Simulation summary

compound, space group, system, method, softest optical mode frequency at q = 0 (negative if unstable) [cm^-1]
ordered Ge0.375Si0.625, "Cm, no. 8", +0.75% uniaxial strain along [100], GFN1-xTB (tight binding), 69.97
AlB2-type YB2, -, -3% uniaxial strain along [11-20], PET-MAD-S 1.6 (machine-learned potential), 321.3